| Formula | Space group | Method | Theoretical energy band gap [eV] | experimental value |
|---|---|---|---|---|
| ZnO | F-43m, #216 | DFT (LDA) | 0.6 | band gap = 3.27 eV (zinc blende) |
| Si3Ge5 | P-43m, #215 | PBE0 | 1.6 | - |